- amorphous InGaZnO_x (In/Ga/Zn molar ratio 2/3/1), In atom (neighbours O at 2.09, 2.13, 2.16 and 2.45 Å; H at 1.74 Å; nearest metal Zn at 3.29 Å; 1.74 Å from the defect) at interstitial H (charge -1; as H on metal; nearest metals In at 1.7 Å, Zn at 2.7 Å, Zn at 2.9 Å, Ga at 3.3 Å and Ga at 3.8 Å): r²SCAN (remark: not checked against measurements; a learned potential made the glass; usually not the lowest form at this charge; includes a lasting rearrangement of the glass; without the cell's charged background, about 0.2 eV higher per unit of positive charge; with the core hole its sign may differ) initial-state indium 1s core-electron binding energy minus its mean value in the film without defects -0.09 eV, initial-state In 1s core-level shift (CLS) from the same atom's binding energy in the pristine structure -0.26 eV
- ceria (CeO2) in Fm-3m, Cu on Ce's site: HSE (remark: this charge state isn't settled) d_NN(Cu–O) at q = -3 2.12 Å, off-center distance of the Cu dopant, charge state -3 0.84 Å
- reaction Ni(acac)2* → Ni(acac)* + acac* on Ni/Si-terminated NiSi(111) precovered with 2.6 Si per nm², 1.54 nm² cell, acac: acetylacetonate: optB88-vdW//rev-vdW-DF2 (remark: the same calculation in rev-vdW-DF2 missed its lab check on clean surfaces' barriers; DFT didn't follow the whole path; it binds differently on the clean surface; the clean surface's value is doubtful) E_TS(covered) − E_TS(clean), both relative to the gas phase 0.82 eV
- polar orthorhombic (Pca21) HfO2 with Ba on 6.25% of the cation sites and Ta on 12.5% of the cation sites, stress-free, one quasi-random Hf26Ta4Ba2O64 cell, uniform polarization reversal with the polar and spacer layers swapping roles: r2SCAN+rVV10 cell volume per cation at the saddle point 36.04 Å^3, calculated band gap (at the transition state) 3.80 eV
- Zn at the (11-21)[1-100] symmetric tilt grain boundary in hcp Ru, substituting for Ru, 2.39 solute atoms per nm²: PBEsol + Landauer transport (remark: the same calculation in r2SCAN missed its lab check on pure metals' clean boundaries; may not be converged) impurity-induced excess boundary resistance (resistance × area) 0.121 fΩ m², RA 0.518 fΩ m², mean electron reflection probability 44.7 %, specific Landauer conductance (per unit area) 0.8628 ×10¹⁵ S/m²
- titanium disilicide in Cmcm, #63, interstitial Fe: r²SCAN Fe Bader charge -1.86 e, magnetic moment on the Fe atom 0 μ_B, defect relaxation volume 14.4 Å^3, shortest Fe-Si interatomic distance 2.11 Å
- a Si dangling bond (backed by three O) with added H near the interface of SiO2 on Si0.5Ge0.5(001) strained to Si, 3.2 Å into the amorphous SiO2 from interface 2: HSE (remark: one site in one model; a lower structure may be missing; this method missed its lab check) passivation energy ΔE_pass w.r.t. molecular H2 at E_F − E_VBM = E_g/2 in Si0.5Ge0.5 (< 0 if exothermic) -1.97 eV
- cubic Y2O3 in Ia-3, Cu on Y's site, charge +1, spin 1/2, on the Y site with 6 O at a mean 2.28 Å, about C1 symmetry, nucleus: O with 4 Y at 2.28 to 2.37 Å, 2.7 Å from the atom with the most spin: PBEsol on HSE06 geometries ¹⁷O Fermi contact term -16.2 MHz, axial component of the ¹⁷O hyperfine tensor, (A∥ − A_iso)/2 -26.7 MHz, electric quadrupole interaction constant eQV_zz/h of O-17 -2.80 MHz, spin-up minus spin-down electron count in the atom's Voronoi cell 0.174 electrons
- structurally amorphous Ru36Al24N40, melt-quenched: GGA-PBEsol (remark: some light atoms bonded to each other; its elements have begun to separate, so it may depend on the cell's size; a learned potential made the glass) typical spacing between each aluminum atom and the closest other aluminum atom 2.67 Å, typical distance from Al to its nearest Ru neighbor 2.86 Å, typical distance from Al to its nearest N neighbor 1.84 Å, typical spacing between each ruthenium atom and the closest other ruthenium atom 2.55 Å, typical distance from Ru to its nearest N neighbor 1.96 Å, typical spacing between each nitrogen atom and the closest other nitrogen atom 2.71 Å
- atomic I adsorbed on Co/Si-terminated CoSi(100) precovered with 3.2 Me-amd per nm², 1.56 nm² cell, Me-amd: N,N'-dimethylacetamidinate: rev-vdW-DF2 (remark: the layer has a lower arrangement that the search missed) d_min(I–Co), adsorbate I to surface Co 2.64 Å, d_min(I–Si), adsorbate I to surface Si 3.11 Å
- (In, V) co-doped rutile TiO2 with 1 In and 1 V on Ti sites in 16 formula units, lowest arrangement found, stress-free, space group Cm: r2SCAN+rVV10 (remark: not checked against measurements) mean bond distance around Ti 1.950 Å, shortest nearest-neighbour bond length at Ti sites 1.833 Å, effective CN of Ti atoms 5.8, greatest distance of any Ti atom from its ideal site 0.17 Å, mean bond distance around In 2.110 Å, shortest nearest-neighbour bond length at In sites 2.093 Å
- bulk GaSb (F-43m) in which 3.12% of the antimony sites are occupied by tellurium (impurity density 5.5×10²⁰ cm⁻³), periodic array of neutral dopants, at the undoped r2SCAN+rVV10 lattice, no spin-orbit coupling: r²SCAN (remark: not checked against measurements) rigid-band E_F − E_CBM of the pure host at equal electron concentration 0.544 eV, density of states at E_F with the host bands unperturbed and E_F shifted to give the same electron concentration 3e+21 per eV per cm³